Within RPBE, a (1 0 -2)-oriented surface of beta-disilver telluride (P2_1/c) is found to have a surface formation energy of 0.07 J/m^2.

Within r2SCAN+rVV10, a (10-12)-oriented surface of Sc3SbN2 (P6_3/mmc) is found to have a work function of 3.31 eV.